Calculated properties

- LaZn$_2$Ge$_2$ [I4/mmm]: DFT (r2SCAN) density of states at the Fermi level 0.38 per eV per atom
- Ta$_6$CrPt [I4/mmm]: DFT (r2SCAN) Fermi-level density of states g(E$_F$) in the presence of SOC 0.58 per eV per atom, cohesive energy including spin-orbit coupling 6.87 eV/atom
- Ta3Ni4 [I4/mmm]: DFT (r2SCAN) formation energy -0.27 eV/atom
- NbBS [R-3m]: r2SCAN+rVV10 interband contribution to ε$_2$ at 3 eV 12, interband contribution to ε$_2$ at 5 eV 14
- Cs3Li2CeCl9 [P-3m1]: r2SCAN+rVV10 ΔE(VB1–VB2) 0.00 eV
- Sn$_2$B$_2$O$_5$ [P1]: DFT (r2SCAN) CBM effective mass 1.30 m_e
- Yb$_2$V$_2$O$_7$ pyrochlore: r2SCAN+U ⟨q$_{Bader}$⟩(Yb) 2.15 e, ⟨q$_{Bader}$⟩(V) 2.26 e, ⟨q$_{Bader}$⟩(O) -1.26 e
- RbBiCo$_2$Cl$_8$ [R$\bar{3}$]: r2SCAN+U+rVV10 magnetic moment per atom 0.00 μ_B/atom
- Sc$_4$Bi$_2$PSe [P2/m]: DFT (r2SCAN) ⟨q$_{Bader}$⟩(Sc) 1.59 e, ⟨q$_{Bader}$⟩(Bi) -1.47 e, ⟨q$_{Bader}$⟩(P) -1.94 e, ⟨q$_{Bader}$⟩(Se) -1.50 e
- NaTlPuF$_6$ [P$\bar{3}$1c]: r2SCAN+U magnetic moment per atom 0.44 μ_B/atom
- Sc3RhGa3 [C2/m]: DFT (r2SCAN) spectral width of the hyperbolic regime 0.00 eV, avg. Im ε$_{inter}$ for λ from 800 to 2500 nm 37
- Y7OsBr12 [R-3]: DFT (r2SCAN) magnetic ordering (Curie) temperature 30 K, mean-field estimate of the ordering temperature 47 K, Curie–Weiss temperature 39 K, spin wave (SW) bandwidth W$_{SW}$ 306 meV
- KTl$_2$CdCl$_5$ [Immm]: r2SCAN+rVV10 mean atomic volume 30.6 Å^3/atom
- BaZn(SeO$_3$)$_2$ [P2$_1$/c]: r2SCAN shifted to the HSE06 gap n$_∞$ 1.80, optical dielectric constant 3.25, n(589 nm) 1.83, long-wavelength Δn 0.050, birefringence value (Δn) at λ = 589 nm 0.054, V-number 38
- Cs$_3$RbTh$_2$Te$_6$ [C2/m]: r2SCAN+rVV10 ⟨q$_{Bader}$⟩(Cs) 0.77 e, ⟨q$_{Bader}$⟩(Rb) 0.77 e, ⟨q$_{Bader}$⟩(Th) 2.06 e, ⟨q$_{Bader}$⟩(Te) -1.20 e
- Mg$_5$Au$_6$ [Immm]: DFT (r2SCAN) ⟨q$_{Bader}$⟩(Mg) 1.62 e, ⟨q$_{Bader}$⟩(Au) -1.35 e